With MACE-MPA-0 (machine-learned potential), we obtain for ScGa2AlO6 (Cm, #8) a heat of formation of -2.71 eV/atom.
Calculations on Bi2Sb2Se3TeS2 (Pm) with PET-MAD-S 1.6+D3(BJ) (machine-learned potential) yield a Hill-averaged shear modulus GH of 18.44 GPa, a Hill-averaged Young's modulus of 46.92 GPa, a highest Gamma-point phonon wavenumber of the calculated cell of 254.7 cm-1, an enthalpy of mixing ΔH_mix from the R3m end members Bi2Sb2Se3Te3 and Bi2Sb2Se3S3 of 4.742 meV/atom and a ν_VRH of 0.272.